{"formula": "MgPdNiO4", "sg": "Imma", "xc": "PBEsol", "DOS within ~0.4 eV of E_F [states/eV per atom]": 0.365, "spin polarization P close to the Fermi level [%]": 34.43, "highest spin moment of any atom [μB]": 1.405}
{"formula": "Nb2Mo2S3Se5", "sg": "Cm", "case": "As substituting for Se (site 1 of 5), 1 in 15", "xc": "r2SCAN+D3(BJ)", "DOS within ~0.4 eV of E_F [states/eV per atom]": 0.428}